{"formula": "IrSi on ZnO(10-10)", "xc": "r2SCAN", "interface energy E_int [J/m^2]": 0.97}
{"formula": "SrVO3/Cd2SeTe(001)", "xc": "r2SCAN", "interface energy E_int [J/m^2]": 0.05}
{"formula": "VPt2/CdTe(110)", "xc": "r2SCAN", "interface energy E_int [J/m^2]": 0.99}
{"formula": "Ru2Si/3C-SiC(110)", "xc": "r2SCAN", "interface energy E_int [J/m^2]": 1.95}
{"formula": "Er3Si5 on Si(110), with segregated W", "xc": "r2SCAN", "interface energy E_int [J/m^2]": 0.53}
{"formula": "Re/CdS(000-1)", "xc": "r2SCAN", "interface energy E_int [J/m^2]": 1.00}
{"formula": "HfGe2/CdSe(0001)", "xc": "r2SCAN", "interface energy E_int [J/m^2]": -0.46}
{"formula": "CoSi2 on AlGaN2(10-10)", "xc": "r2SCAN", "interface energy E_int [J/m^2]": 2.07}
{"formula": "Mo2N/InP(110)", "xc": "r2SCAN", "interface energy E_int [J/m^2]": 1.19}
{"formula": "Ti2Pd3/3C-SiC(001)", "xc": "r2SCAN", "interface energy E_int [J/m^2]": 1.22}
{"formula": "Ni3Ge/Ge(001)", "xc": "r2SCAN", "interface energy E_int [J/m^2]": 0.98}
{"formula": "LaGa2/GaAs(110)", "xc": "r2SCAN", "interface energy E_int [J/m^2]": 0.36}